Mn2 supported on trimethylsilylated α-cristobalite SiO2(101) with OSiMe3 and OH surface densities of 2.4 and 2.4 nm⁻², respectively, lowest form found, unreacted with the surface / HSE06+D3(BJ)//r2SCAN+rVV10 (remark: the same calculation in r2SCAN+rVV10 missed its lab check; an atom lies within the surface; may include a change of the surface itself; rests on an intact structure that is metastable against reacting with the surface) / −E_form per atom of the adsorbed cluster, relative to isolated adatoms (positive = stable) -0.12 eV / single-atom removal energy, referenced to an isolated adatom on the surface -0.24 eV
Si-Ge bond oxidation in an aqueous medium with HO2⁻ as the oxidant (SiGe represented by a Si(GeH3)(OH)2-GeH3 cluster), 1 further explicit water, etchant at 1 mol/L, multistep oxidation / LC-ωPBE-D3(BJ)/SMD//B3LYP-D4 (remark: this method missed its lab check; with so few waters the barrier may be far off; ωB97M-V's barriers for Ge and SiGe are far above those from measured etch rates) / overall free-energy barrier ΔG‡ (25 °C, largest climb from the reactants or any earlier minimum) 35.3 kJ mol⁻¹ / log10 of the per-bond transition state theory rate in s⁻¹ at 25 °C in 1 M etchant 6.6
near-interface Si dangling bond backed by three O, SiO2 on Si0.75Ge0.25(110) strained to Si, 4.3 Å into the amorphous SiO2 from interface 2, total charge 0, reaction: Si• + H2O → Si-OH + H / LC-ωPBE (remark: one path at one site in one model; an end point may not be fully relaxed; r2SCAN's zero-point terms may not suit the hybrids; not checked against measurements) / energy of the transition state with respect to the neutral dangling bond plus free H2O 0.51 eV
alpha-aluminum fluoride, point defect Mn_i / r2SCAN with HSE06 band edges (remark: a lower state may be missing; a further charge may be stable; the carriers may be the host's own; a charge may not be stable; the guest may have taken a host atom's site) / max. stable charge state q 4 e
amorphous Ta2O5 surface with OH at an areal density of 4.7 nm⁻², surface O atom (bonded to 2 H and Ta; donating an H bond to O; 2.1 Å below the adsorbate-free surface's top heavy atom) beside reacted acetic acid (split into C2H3O2 (on Ta) and H (on O)), coverage 0.79 per nm² / HSE06 ΔSCF on r2SCAN+rVV10 geometries (remark: its lab check passed, but had no case like this; one small patch, and a learned potential made the glass; the surface is metastable, as it has a lower form; other products may be lower) / BE(O 1s) relative to E_vac of the surface prior to adsorption (single-line experimental calibration) 538.12 eV / ΔBE(O 1s) vs. the substrate peak 2.80 eV
SiHCl3(ads) → SiHCl2(ads) + Cl(ads) on Mo3Si(110) (Si termination, Si precoverage 8.9 nm⁻²), 1.35 nm² cell / optB88-vdW//rev-vdW-DF2 (remark: the same calculation in rev-vdW-DF2 missed its lab check on clean surfaces' barriers) / transition-state energy relative to the adsorbed reactant 0.75 eV / reverse reaction barrier with respect to separately adsorbed products 1.53 eV / transition-state energy referenced to the vapour-phase reactant 0.15 eV
Ru(0001) (clean surface), ordered monolayer of the phosphonic acid C7H9O3P (R-PO(OH)2 → RPO3H* + ½ H2, R = benzyl), 3.97 molecules per nm², 2 per cell / rev-vdW-DF2 (remark: this kind of calculation missed its lab check; such tilts were far too large) / mean chain tilt from the substrate normal 62.5 °
homogeneous gas reaction in which NiCl2 and GeH4 swap ligands to yield NiHCl and GeH3Cl / transition-state theory with Eckart tunneling on CCSD(T)//ωB97X-D3(BJ) (remark: not checked against measurements; its basis overbinds saddles with such heavy atoms, so the barrier is probably too low) / common logarithm of the high-pressure limiting rate coefficient in cm³ molecule⁻¹ s⁻¹ at 100 °C -21.9 / common logarithm of the high-pressure limiting rate coefficient in cm³ molecule⁻¹ s⁻¹ at 200 °C -19.8 / common logarithm of the high-pressure limiting rate coefficient in cm³ molecule⁻¹ s⁻¹ at 300 °C -18.3 / common logarithm of the high-pressure limiting rate coefficient in cm³ molecule⁻¹ s⁻¹ at 400 °C -17.3